{"formula": "PbCl2-type CaF2", "xc": "an optimally tuned hybrid (PBE-based)", "theoretical excess of the least direct gap over the band gap, by the optimally tuned hybrid [eV]": 0.00, "tuned share of exact exchange at short range [%]": 44.0, "spread of the Wannier function that it's tuned on [Å²]": 0.64}